Simulation summary

r²SCAN gives an O atom (of a hydroxyl; neighbours Zn at 1.96 Å (which has 4 O), In at 2.12 Å (6 O); H at 0.990 Å; 0.99 Å from the defect) at interstitial H (charge -1; as a hydroxyl; nearest metals In at 2.5 Å, Zn at 2.5 Å, In at 2.6 Å, In at 2.7 Å and In at 3.0 Å) in a-InZnO (In:Zn = 2:1) (remark: not checked against measurements; a learned potential made the glass; it may ionize in a larger cell; metals trap two of the electrons, and in HSE06 such forms are almost never as stable as charge +1; without the cell's charged background, about 0.2 eV higher per unit of positive charge; with the core hole its sign may differ) an initial-state O 1s binding-energy shift (relative to its element's mean in the defect-free film) of -0.27 eV and an initial-state O 1s binding-energy shift (relative to the same atom without the defect) of -0.27 eV.